DFT results

## hydroxyl-covered hexagonal La₂O₃(0001) (OH coverage 10.0 nm⁻²), reaction [C4H9S]* + Hf(NMe2)4 → NMe2* + [C4H9S]Hf(NMe2)3 (Hf(NMe2)4 = tetrakis(dimethylamido)hafnium) at a full inhibitor layer of butanethiol (bound by BuSH + OH* → C4H9S* + H2O; 5.8 per nm²), 1.20 nm² cell
rev-vdW-DF2//r²SCAN+rVV10 results
remark: not checked against measurements; from a constrained structure, not a true saddle; the slab has a lower form; the surface has many forms, and lower ones may exist
ΔE‡ relative to the separated reactants: 9.44 eV
reaction barrier from the adsorbed state: 9.98 eV

## clean TiN (100) facet, reaction Ru(EtCp)(NC4H4) → Ru(EtCp)* + NC4H4* (Ru(EtCp)(NC4H4) = (ethylcyclopentadienyl)(pyrrolyl)ruthenium) at a full inhibitor layer of acetylacetone (enol) (bound by Hacac → C5H7O2* + ½ H2; 3.4 per nm²), 1.78 nm² cell, gas at 10 Pa
transition-state theory on rev-vdW-DF2//r²SCAN+rVV10 results
remark: not checked against measurements; a surface atom is drawn up, over an unknown barrier; from a constrained structure, not a true saddle; its electronic state is in doubt; the final products' energy is unknown; with estimated vibrations
log10 of net reaction events per site per second at 150 °C, disregarding competing reactions: -76.9
log10 of net reaction events per site per second at 250 °C, disregarding competing reactions: -62.4
log10 of net reaction events per site per second at 350 °C, disregarding competing reactions: -52.6

## Ru(0001) with a (2×2) overlayer of 0.25 ML O in hcp hollow sites, tetrakis(tert-butoxo)hafnium adsorbed, 1.76 nm² cell
r²SCAN+rVV10 results
remark: includes a rearrangement of the surface
adsorption-induced dipole moment per cell, positive if its positive end points away from the surface: 1.05 e Å
ΔWF upon adsorption: -1.08 eV
ZPVE contribution to the adsorption energy: 0.03 eV
adsorption entropy ΔS_ads at 250 °C and 1 bar, harmonic approximation: -309 J/(mol K)

## amorphous Si3N4 with 4.3 NH2 and 4.3 NH per nm², reaction N-H* + Hf(NMe2)4 → N-Hf(NMe2)3* + HNMe2 (Hf(NMe2)4 = tetrakis(dimethylamido)hafnium) at a full inhibitor layer of pinacolborane (bound by HBpin + H* → BC6H12O2* + H2; 1.7 per nm²), less one molecule per cell,, 1.16 nm² cell, gas at 10 Pa
transition-state theory on ωB97M-V//r²SCAN+rVV10 results
remark: not checked against measurements; crowded by its periodic images; its edge-sharing tetrahedra may be unusually reactive; one patch of a glass that a learned potential made; the slab has a lower form; with estimated vibrations
log10 of net reaction events per site per second at 150 °C, disregarding competing reactions: 4.1
log10 of net reaction events per site per second at 250 °C, disregarding competing reactions: 3.5
log10 of net reaction events per site per second at 350 °C, disregarding competing reactions: 1.8

## bare NiSi(010) surface, indexed in Pnma with b as the shortest axis, bis(ethylcyclopentadienyl)ruthenium adsorbed on a full inhibitor layer of (dimethylamino)trimethylsilane (bound by SiMe3(NMe2) → SiC5H14N* + ½ H2; 0.9 per nm²), 1.13 nm² cell
optB88-vdW//r²SCAN+rVV10 results
remark: not checked against measurements; the slab has a lower form
E_ads of the molecule (negative = bound): -1.43 eV

## a-HfO₂ (6.7 OH/nm²), reaction Hf(NMe2)4 → HfC8H24N4(H)* (in which the surface's O-H bond parts, with what it took from the surface in brackets; Hf(NMe2)4 = tetrakis(dimethylamido)hafnium) at a full inhibitor layer of butyl(dimethylamino)dimethylsilane (bound by SiMe2(nBu)(NMe2) + H* → SiC6H15* + C2H7N; 2.5 per nm²), less one molecule per cell,, 1.19 nm² cell, gas at 10 Pa
transition-state theory on ωB97M-V//r²SCAN+rVV10 results
remark: not checked against measurements; one patch of a glass that a learned potential made; the product can fall back, so it assumes a further step that takes 1 s; with estimated vibrations
log10 of net reaction events per site per second at 150 °C, disregarding competing reactions: -0.8
log10 of net reaction events per site per second at 250 °C, disregarding competing reactions: -4.6
log10 of net reaction events per site per second at 350 °C, disregarding competing reactions: -7.2

## methylated amorphous SiO2 (a model of SiOCH), with 2.8 Si-CH3 and 1.4 OH per nm², reaction O-H* + Ru(EtCp)2 → O-Ru(EtCp)* + EtCpH (Ru(EtCp)2 = bis(ethylcyclopentadienyl)ruthenium) at a full inhibitor layer of (3-aminopropyl)triethoxysilane (bound by APTES + H* → SiC7H18NO2* + C2H6O; 0.7 per nm²), 1.45 nm² cell
ωB97M-V//r²SCAN+rVV10 results
remark: not checked against measurements; one patch of a glass that a learned potential made; the slab may have a lower form
ΔE‡ relative to the separated reactants: 2.12 eV
reaction barrier from the adsorbed state: 3.07 eV
shift of the transition-state energy by the inhibitor, inhibited less uninhibited surface, each at its best site: 0.68 eV
reaction energy from the separated reactants to the adsorbed products: 1.30 eV
net reaction energy with reactants and products at infinite separation: 2.63 eV

## a-Al₂O₃ (7.2 OH/nm²), reaction WOCl4 → WOCl3* + Cl* at a full inhibitor layer of aniline (bound by aniline + OH* → C6H6N* + H2O; 4.5 per nm²), less one molecule per cell,, 1.11 nm² cell, gas at 10 Pa
transition-state theory on r²SCAN+rVV10 results
remark: not checked against measurements; from a constrained structure, not a true saddle; one patch of a glass that a learned potential made; the product can fall back, so it assumes a further step that takes 1 s; the slab has a lower form; with estimated vibrations
log10 of net reaction events per site per second at 250 °C, disregarding competing reactions: -26.9
log10 of net reaction events per site per second at 400 °C, disregarding competing reactions: -24.3
log10 of net reaction events per site per second at 550 °C, disregarding competing reactions: -22.6

## Si(100)-(2×1), with one NH2 and one H on each dimer, and every NH2 on the same side of the row, reaction MoOCl4 → MoCl4* + O*, 1.18 nm² cell
HSE06-D3(BJ)//r²SCAN+rVV10 results
remark: r2SCAN+rVV10 missed its lab check on barriers; an electron probably moves on adsorption
reaction barrier from the adsorbed state: 0.88 eV

## hydroxylated monoclinic ZrO2(-111), with 4.5 bridging OH per nm², carrying the product of O-H* + Ru(EtCp)(dmpd) → O-Ru(EtCp)* + Hdmpd, H2 adsorbed, 1.33 nm² cell, gas at 10 Pa
transition-state theory on HSE06-D3(BJ)//r²SCAN+rVV10 results
remark: not checked against measurements; includes a rearrangement of the surface
log10 of the fractional coverage of physisorbed or chemisorbed intact molecules in equilibrium with the gas at 250 °C, not counting reactions: -8.8

## bare copper(111), (1-ethyl-1,4-cyclohexadiene)(ethylbenzene)ruthenium adsorbed on a full inhibitor layer of butanethiol (bound by BuSH → C4H9S* + ½ H2; 6.1 per nm²), 1.48 nm² cell, gas at 10 Pa
transition-state theory on r²SCAN+rVV10 results
remark: not checked against measurements; with estimated vibrations
log10 of the fractional coverage of physisorbed or chemisorbed intact molecules in equilibrium with the gas at 250 °C, not counting reactions: -10.4

## Si₀.₅Ge₀.₅(100) surface in which each Si–Ge dimer has OH on Si and H on Ge, with the OH alternating between the two sides of the row, reaction Ge-H* + MoOCl4 → Ge-Cl* + MoHOCl3, 1.22 nm² cell
r²SCAN+rVV10 results
remark: not checked against measurements; one random arrangement of the alloy
reaction energy from the separated reactants to the adsorbed products: -0.91 eV
net reaction energy with reactants and products at infinite separation: -0.24 eV
by-product desorption energy: 0.67 eV

## clean c-TaN(100), distorted, reaction Hf(NMe2)4 → Hf(NMe2)3* + NMe2* (Hf(NMe2)4 = tetrakis(dimethylamido)hafnium) at a full inhibitor layer of 3-hexyne (bound by hexyne → C6H9* + ½ H2; 3.2 per nm²), less one molecule per cell,, 1.54 nm² cell
optB88-vdW//r²SCAN+rVV10 results
remark: not checked against measurements; from a constrained structure, not a true saddle; its electronic state is in doubt; the ideal slab's distortion is peculiar to this cell
ΔE‡ relative to the separated reactants: 0.31 eV
reaction barrier from the adsorbed state: 1.54 eV
shift of the transition-state energy by the inhibitor, inhibited less uninhibited surface, each at its best site: 3.15 eV

## bare Rh(111), tricarbonyl(trimethylenemethane)ruthenium adsorbed on a full inhibitor layer of (dimethylamino)trimethylsilane (bound by SiMe3(NMe2) → SiC5H14N* + ½ H2; 2.0 per nm²), less one molecule per cell,, 0.99 nm² cell
transition-state theory on optB88-vdW//r²SCAN+rVV10 results
remark: not checked against measurements; crowded by its periodic images; its electronic state is in doubt; r2SCAN+rVV10's magnetism here may be an artefact; the inhibitors move aside, over an unknown barrier; with estimated vibrations
Arrhenius E_a for molecular desorption at 250 °C: 2.83 eV
lg(k_des/s⁻¹), molecular desorption, T = 150 °C: -14.4
lg(k_des/s⁻¹), molecular desorption, T = 250 °C: -7.9
lg(k_des/s⁻¹), molecular desorption, T = 350 °C: -3.6

## bare cobalt(0001), reaction Ru(chd)(CO)3 → Ru(CO)3* + chd* (Ru(chd)(CO)3 = tricarbonyl(1,3-cyclohexadiene)ruthenium), 0.84 nm² cell
optB88-vdW//r²SCAN+rVV10 results
remark: r2SCAN+rVV10 missed its lab check on barriers; from a constrained structure, not a true saddle
reaction barrier from the adsorbed state: 0.89 eV
ΔE‡ relative to the separated reactants: -1.53 eV

## bare Mo(110), reaction MoF6 → MoF6* (between the inhibitors) at a full inhibitor layer of 3-hexyne (bound by hexyne → C6H9* + ½ H2; 3.3 per nm²), 1.54 nm² cell
rev-vdW-DF2//r²SCAN+rVV10 results
remark: not checked against measurements
reaction energy from the separated reactants to the adsorbed products: -1.00 eV

## bare tungsten(110), reaction LaCp3 → C15H14La* + H* (by C-H scission; LaCp3 = tris(cyclopentadienyl)lanthanum) at a full inhibitor layer of aniline (bound by aniline → C6H6N* + ½ H2; 2.7 per nm²), 1.48 nm² cell, gas at 10 Pa
transition-state theory on r²SCAN+rVV10 results
remark: not checked against measurements; an unconfirmed saddle; the inhibitors move aside, over an unknown barrier; with estimated vibrations
Arrhenius E_a of the reaction from the adsorbed state at 250 °C: 1.31 eV
log10 of the attempt frequency for reaction from the adsorbed state in s⁻¹ at 250 °C: 13.1
lg(k/s⁻¹) for the reaction starting from the adsorbed state, 250 °C: 0.5
log10(k_−1/s⁻¹) for the reverse step at 250 °C: 5.3
decadic logarithm of the reaction probability per incident molecule at 250 °C: -5.7

## O-Ru(dmpd)*-decorated amorphous TiO₂ (4.1 OH per nm²), made by O-H* + Ru(dmpd)2 → O-Ru(dmpd)* + Hdmpd, reaction Ru(dmpd)* + H2 → RuH* + Hdmpd, 1.46 nm² cell, gas at 10 Pa
transition-state theory on rev-vdW-DF2//r²SCAN+rVV10 results
remark: not checked against measurements; one patch of a glass that a learned potential made; the precursor's own reaction is doubtful; the product can fall back, so it assumes a further step that takes 1 s; with estimated vibrations
log10 of net reaction events per site per second at 150 °C, disregarding competing reactions: -8.9
log10 of net reaction events per site per second at 250 °C, disregarding competing reactions: -9.4
log10 of net reaction events per site per second at 350 °C, disregarding competing reactions: -9.8
log10 of net reaction events per site per second at 450 °C, disregarding competing reactions: -10.1

## pristine p(2×2) Ge(100) with tilted dimers versus an amorphous SiO₂ surface with a coverage of 4.1 OH per nm², initial uptake of SiCl4 with no inhibitor, precursor at 10 Pa
transition-state theory on r²SCAN+rVV10 (no better than guessing on published processes) results
remark: this method missed its lab check on sticking probabilities; first steps on ideal surfaces, not a film's selectivity; one patch of a glass that a learned potential made; the reference surface relaxed to a lower form; the slab has a lower form; this approach missed its lab check on selectivity; uptake on bare Ge may be too low
common logarithm of the uptake rate on bare Ge normalized to that on SiO₂ at 400 °C: 4.2

## amorphous MoO₃ surface bearing 4.1 OH groups per square nanometer, a model of the native oxide on Mo metal, reaction C2H3O2* + H2 → AcOH + H* at a full inhibitor layer of acetic acid (bound by AcOH + OH* → C2H3O2* + H2O; 4.1 per nm²), 1.46 nm² cell
rev-vdW-DF2//r²SCAN+rVV10 results
remark: r2SCAN+rVV10 missed its lab check on layers' densities and losses; from a constrained structure, not a true saddle; one patch of a glass that a learned potential made; the reference surface relaxed to a lower form
reaction barrier from the adsorbed state: 1.41 eV
ΔE‡ relative to the separated reactants: 1.34 eV

## disordered RuO2 layer on Ru(0001), with 3.8 OH per nm² (a model of ruthenium's native oxide), 3-hexyne adsorbed, 1.57 nm² cell
r²SCAN+rVV10 results
remark: one patch of a glass that a learned potential made
adsorption-induced dipole moment per cell, positive if its positive end points away from the surface: 0.53 e Å
ΔWF upon adsorption: -0.60 eV
ZPVE contribution to the adsorption energy: 0.04 eV
adsorption entropy ΔS_ads at 250 °C and 1 bar, harmonic approximation: -206 J/(mol K)